Computed values

At the optB86b-vdW+SOC level, tetragonal strontium chromium nickel phosphide SrCrNiP2 (100) in I-4m2 (t_film = 3.8 Å) shows a magnetic moment of 0.40 μB per atom. According to vdW-DF2, Au substituting for Ag in Ba3Ag2 in R-3 (1 in 12) (remark: doubtful: it includes the strain energy of another functional's geometry) has a substitution energy of -1.08 eV. At the PBE0@PBE level, monoclinic potassium mercury sulfide KHgS (001) in C2/m (t_film = 7.1 Å) shows a theoretical smallest direct gap of 2.707 eV. At the rev-vdW-DF2 level, a neutral Ag vacancy (V_Ag) in hexagonal Y-Pd-Ag compound Y3Pd3Ag2 in P6_3/mcm (32 atoms/cell) shows a density of states within about 0.4 eV of the Fermi level of 0.597 states/eV per atom. At the TM level, monoclinic Au-Ag compound Au5Ag2 in C2/c shows a density of states within about 0.4 eV of the Fermi level of 0.280 states/eV per atom. At the r2SCAN+rVV10 level, Fe substituting for Mn (Fe_Mn) (6-fold site) in rhombohedral chromium manganese telluride Cr3Mn3Te8 in R-3m (site fraction 1/6) shows a density of states within about 0.4 eV of the Fermi level of 0.248 states/eV per atom, a spin polarisation near the Fermi level of 74.61 %, a net spin moment of the cell of 45 μB and a largest spin moment on one atom of 4.386 μB. At the r2SCAN level, tetragonal CuGa2AsS2 in I-4m2 shows a theoretical gap between filled and empty levels of 0.415 eV. At the SOGGA level, tetragonal Fe-Rh-Pt compound FeRh2Pt in P4/mmm shows a density of states within about 0.4 eV of the Fermi level of 1.004 states/eV per atom, a spin polarisation near the Fermi level of 5.82 % and a largest spin moment on one atom of 3.110 μB. According to mBEEF, LaCu2GaGe in P4/nmm has a density of states within about 0.2 eV of the Fermi level of 0.410 states/eV per atom. According to LDA, tetragonal barium zinc aluminum silicide BaZnAlSi2 (100) in I-4m2 (t_film = 4.4 Å) (remark: doubtful: it includes the strain energy of another functional's geometry) has a surface energy of 0.92 J/m². According to optB88-vdW, Sn substituting for Nb (site 2 of 2) in Nb2MoO8 in P1 (1 in 6) (remark: doubtful) has a net spin moment of the cell of 0.103 μB and a largest spin moment on one atom of 0.019 μB. At the r2SCAN+rVV10 level, ThRh2B2C in I4/mmm shows a density of states within about 0.4 eV of the Fermi level of 0.200 states/eV per atom. According to PBEsol+D3(BJ), monoclinic CsTlTeSe2 (010) in C2/m (t_film = 5.4 Å) (remark: doubtful: it includes the strain energy of another functional's geometry) has a surface energy of 0.37 J/m². At the HSE06 level, tetragonal gold silver germanide Au5Ag4Ge (110) in P4/mmm (t_film = 8.2 Å) (remark: doubtful: it includes the strain energy of another functional's geometry) shows a surface energy of 0.86 J/m². According to r2SCAN, neutral antisite La on the Al sublattice (La_Al) (4-fold site) in tetragonal La-Au-Zn-Al compound La2AuZn4Al3 in P-4m2 (30 atoms/cell) has a mean outward shift of the defect site's first shell of neighbours of 0.293 Å and a largest shift of a host atom of 0.295 Å. At the LDA level, a (100) surface slab of Ir-Ni compound Ir3Ni (approximately 8 Å thick) shows a work function of 5.25 eV. According to PBEsol, Ag2CdSiS4 in Pmn21 has an onset of strong absorption (10 per μm) of 2.835 eV, a reflectance at 589 nm of 24.01 %, a refractive index at 589 nm of 2.912, an extinction coefficient at 589 nm of 0.159, a refractive index at 193 nm of 2.166 and an extinction coefficient at 193 nm of 1.736. At the rVV10 level, rhombohedral barium thallium zinc sulfide Ba7Tl13ZnS14 in R3 shows a largest spin moment on one atom of 0.135 μB. According to HSE06+D3, a sheet of LaH2I in P-3m1 (2 layers) has an ionization energy of 6.50 eV. At the r2SCAN level, Sn substituting for Si (Sn_Si) in C40 molybdenum disilicide (5.56% Sn doping) shows a lattice constant a of 4.627 Å, a lattice constant c of 6.629 Å, a mean distance from the doped site to its 10 nearest neighbours of 2.708 Å and a change in volume per atom of 2.673 %. At the r2SCAN level, rhombohedral Pd-Ni compound PdNi6 (11-20) in R-3m (t_film = 3.8 Å) shows a surface energy of 2.19 J/m². According to PBEsol, rhombohedral La8Ge3AsTe4 in R-3m has a density of states within about 0.4 eV of the Fermi level of 0.292 states/eV per atom. At the r2SCAN level, AlGa7B16 in P6/mmm shows a formation energy of 0.36 eV per atom. According to r2SCAN, La substituting for Sm (La_Sm) in hexagonal samarium ruthenium boride SmRu3B2 in P6/mmm (site fraction 1/6) has a density of states within about 0.4 eV of the Fermi level of 0.895 states/eV per atom, a spin polarisation near the Fermi level of 41.17 %, a net spin moment of the cell of 22.77 μB and a largest spin moment on one atom of 5.413 μB.